DFT results

When the surface reaction CHC(C)NH_ads → CHC(C)N_ads + H_ads on CoSi₂(110), Co/Si termination is calculated with r²SCAN+rVV10//rev-vdW-DF2 (remark: the same calculation in rev-vdW-DF2 missed its lab check), the energy barrier for the surface reaction from the adsorbed initial state is 1.02 eV.
When H loss from SiH₂I₂* to give SiHI₂* and H* on the Si-terminated (110) facet of Mo₃Si already carrying 5.9 I adatoms per nm² (supercell area of 1.35 nm²) is calculated with RPBE//rev-vdW-DF2 (remark: the layer rearranges into a higher form than its reference, and a lower one may exist; the reactant is unbound in this method, so this means little), the energy barrier for the surface reaction from the adsorbed initial state is 2.09 eV.
When cleavage of hydrogen from surface-bound CH₄, with CH₃ and H both staying adsorbed, on NiAl(100) terminated by aluminum is calculated with rev-vdW-DF2 (remark: this method missed its lab check), the energy barrier for the surface reaction from the adsorbed initial state is 0.91 eV and the ETS − E(gas-phase reactant) is 0.81 eV.
We ran optB88-vdW//rev-vdW-DF2 on the reaction hfac* → CF2C(O)CHC(CF3)O* + F* on Al/Cu-terminated θ-CuAl2(101) (hfac: hexafluoroacetylacetonate) (remark: the same calculation in rev-vdW-DF2 missed its lab check; the surface itself rearranges) and found that its energy barrier for the surface reaction from the adsorbed initial state is 0.21 eV.
We ran r²SCAN+rVV10//rev-vdW-DF2 on the reaction SiCl4* → SiCl3* + Cl* on Si-terminated NiSi2(111) precovered with 15.6 Ni per nm² (1.15 nm² cell) (remark: the same calculation in rev-vdW-DF2 missed its lab check on clean surfaces' barriers; DFT didn't follow the whole path) and found that its energy barrier for the surface reaction from the adsorbed initial state is 0.51 eV, its reverse Ea relative to isolated adsorbed products is 1.51 eV and its ETS − E(gas-phase reactant) is -0.60 eV.
When CHNH* → CNH* + H* on Pt(111) is calculated with rev-vdW-DF2 (remark: this method missed its lab check), the energy barrier for the surface reaction from the adsorbed initial state is 1.00 eV.
When the reaction Al(CH3)2Cl* → Al(CH3)Cl* + CH3* on Al-terminated Al3Ta(110) precovered with 7.2 Br per nm² (1.4 nm² cell) is calculated with optB88-vdW//rev-vdW-DF2 (remark: the same calculation in rev-vdW-DF2 missed its lab check on clean surfaces' barriers; the surface itself rearranges; the layer rearranges into a lower form than its reference; the barrier may be far too high, as the path may not begin at the reactant's lowest pose; counts from the reactant's rearranged layer; the top may be too high, as its layer is in a higher form than the reactant's; may include a further rebuilding of the surface), the energy barrier for the surface reaction from the adsorbed initial state is 1.35 eV.
When the reaction Ir(MeCp)(cod)* → Ir(cyclo[C(CH2)CHCHCHCH])(cod)* + H* on Ir(100) (cod: 1,5-cyclooctadiene) is calculated with RPBE//rev-vdW-DF2, the energy barrier for the surface reaction from the adsorbed initial state is 0.63 eV and the ETS − E(gas-phase reactant) is 0.73 eV.
When SiH₄* → SiH₃* + H* on Co/Si-terminated CoSi(100) with 4.3 preadsorbed PF₃ per nm² (supercell area of 1.17 nm²) is calculated with rev-vdW-DF2 (remark: this method missed its lab check on clean surfaces' barriers), the energy barrier for the surface reaction from the adsorbed initial state is 0.12 eV, the reverse Ea relative to isolated adsorbed products is 0.23 eV and the ETS − E(gas-phase reactant) is -0.91 eV.
When cleavage of SiH₂I₂* into SiH₂I* + I* on a δ-Ni₂Si(100) slab (cell axes b < a < c) terminated by Ni and pre-covered by 5.7 Cl per nm² (supercell area of 1.05 nm²) is calculated with rev-vdW-DF2 (remark: this method missed its lab check on clean surfaces' barriers; an adsorbed state may be short-lived; it may split as it lands), the energy barrier for the surface reaction from the adsorbed initial state is 0.28 eV.
We ran optB88-vdW//rev-vdW-DF2 on NH₃* → NH₂* + H* on Ru(101̄5) with 2.4 Me-amd per nm² (1.69 nm² cell, Me-amd: N,N'-dimethylacetamidinate) (remark: the same calculation in rev-vdW-DF2 missed its lab check on clean surfaces' barriers) and found that its energy barrier for the surface reaction from the adsorbed initial state is 1.19 eV and its reverse Ea relative to isolated adsorbed products is 1.56 eV.
We ran r²SCAN+rVV10//rev-vdW-DF2 on the reaction Rh(EtCp)(chd)* → Rh(cyclo[C(CHCH3)CHCHCHCH])(chd)* + H* on Rh(211) precovered with 11.2 H per nm² (1.78 nm² cell, chd: 1,3-cyclohexadiene) (remark: the same calculation in rev-vdW-DF2 missed its lab check on clean surfaces' barriers; the slab's lower magnetic state isn't used) and found that its energy barrier for the surface reaction from the adsorbed initial state is 0.50 eV and its ETS − E(gas-phase reactant) is -3.07 eV.
We ran r²SCAN+rVV10//rev-vdW-DF2 on the reaction Al(CH3CH(CH2)CH3)(Me-amd)* → Al(Me-amd)* + CH3CH(CH2)CH3* on Al-terminated Ni2Al3(10-11) (Me-amd: N,N'-dimethylacetamidinate) (remark: the same calculation in rev-vdW-DF2 missed its lab check) and found that its energy barrier for the surface reaction from the adsorbed initial state is 1.80 eV.
We ran rev-vdW-DF2 on Si₃H₈* → SiH₃SiHSiH₃* + H* on Si-terminated C54-TiSi₂(111) with 15.4 F/nm² preadsorbed (supercell area of 1.36 nm²) (remark: this method missed its lab check on clean surfaces' barriers; the surface itself rearranges; the layer rearranges into a lower form than its reference; an adsorbed state may be short-lived; it may split as it lands; the layer has a lower arrangement that the search missed; counts from the reactant's rearranged layer; the top may be too high, as its layer is in a higher form than the reactant's; may include a further rebuilding of the surface) and found that its energy barrier for the surface reaction from the adsorbed initial state is 2.43 eV.
When the reaction cyclo[CH(Si)CHCHCHCH]* → (Cp)* + Si* on Mo/Si-terminated tetragonal MoSi2(110) is calculated with RPBE//rev-vdW-DF2, the energy barrier for the surface reaction from the adsorbed initial state is 0.42 eV.
We ran optB88-vdW//rev-vdW-DF2 on the reaction ScCp3* → Sc(cyclo[CCHCHCHCH])Cp2* + H* on Al/Sc-terminated Al3Sc(111) precovered with 15.3 Al per nm² (supercell area of 2.03 nm²) (remark: the same calculation in rev-vdW-DF2 missed its lab check on clean surfaces' barriers; the surface itself rearranges; the barrier may be too high, as the path starts above the reactants' lowest state; a lower path, on which other bonds change too, may exist; the barrier may be too low, as DFT didn't follow the whole path) and found that its energy barrier for the surface reaction from the adsorbed initial state is 1.03 eV.
We ran RPBE//rev-vdW-DF2 on the transformation of surface-bound Ta(CH₃O)₅(NH₃) into surface-bound Ta(CH₃OH)(CH₃O)₄(NH₂) on the nitrogen-terminated (101̄1) face of epsilon-TaN (remark: the barrier may be too low, as DFT didn't follow the whole path; a much lower path may exist) and found that its energy barrier for the surface reaction from the adsorbed initial state is 2.04 eV.
When Hf(NH₃)F₃* dissociation into HfF₃* and NH₃* on the Hf/N-terminated HfN(100) surface is calculated with rev-vdW-DF2 (remark: this method missed its lab check), the energy barrier for the surface reaction from the adsorbed initial state is 0.60 eV.
When SiCl₄* → SiCl₃* + Cl* on Ru/Si-terminated CsCl-type RuSi(110) with 14.4 Si/nm² preadsorbed (supercell area of 0.97 nm²) is calculated with rev-vdW-DF2 (remark: this method missed its lab check on clean surfaces' barriers; DFT didn't follow the whole path), the energy barrier for the surface reaction from the adsorbed initial state is 0.84 eV and the ETS − E(gas-phase reactant) is 0.41 eV.
When the reaction Mo((CH3)3CN)2(N(CH3)2)2* → Mo(CH3C(CH2)(CH3)N)((CH3)3CN)(N(CH3)2)2* + H* on Mo(321) precovered with 5.4 CH3 per nm² (1.67 nm² cell) is calculated with RPBE//rev-vdW-DF2 (remark: the layer rearranges into a higher form than its reference, and a lower one may exist; an adsorbed state may be short-lived; the search may have missed a lower arrangement of the layer; the reactant is unbound in this method, so this means little), the energy barrier for the surface reaction from the adsorbed initial state is 0.65 eV.
When SiH₃N(CH₃)₂* ⟶ SiH₂N(CH₃)₂* + H* on a 17.7 nm⁻² Pt-precovered, Si-terminated PtSi(011) surface (b < a < c) (supercell area of 1.58 nm²) is calculated with RPBE//rev-vdW-DF2 (remark: an adsorbed state may be short-lived; it may split as it lands; the saddle has no imaginary mode on a rigid slab), the energy barrier for the surface reaction from the adsorbed initial state is 0.00 eV.
We ran r²SCAN+rVV10//rev-vdW-DF2 on cyclo[C(CHCH)CHCHCHCH]* → cyclo[C(CHC)CHCHCHCH]* + H* on Al/Ru-terminated RuAl(110) (remark: the same calculation in rev-vdW-DF2 missed its lab check; the slab's lower magnetic state isn't used) and found that its energy barrier for the surface reaction from the adsorbed initial state is 0.51 eV.
We ran optB88-vdW//rev-vdW-DF2 on the reaction SiH₃Cl* → SiH₃* + Cl* on Si-terminated NbSi₂(101̄2) precovered with 9.1 Cl per nm² (supercell area of 1.53 nm²) (remark: the same calculation in rev-vdW-DF2 missed its lab check on clean surfaces' barriers; the surface itself rearranges; the layer rearranges into a lower form than its reference; an adsorbed state may be short-lived; the layer has a lower arrangement that the search missed; the barrier may be too high, as the path starts above the reactants' lowest state; counts from the reactant's rearranged layer; the top may be too high, as its layer is in a higher form than the reactant's; the search may have missed a lower arrangement of the layer; may include a further rebuilding of the surface) and found that its energy barrier for the surface reaction from the adsorbed initial state is 2.49 eV.
When the reaction Al(C2H5)I2* → AlI2* + C2H5* on Al/Cu-terminated η2-CuAl(001) (axes b < c < a) is calculated with RPBE//rev-vdW-DF2, the energy barrier for the surface reaction from the adsorbed initial state is 0.62 eV and the ETS − E(gas-phase reactant) is -0.67 eV.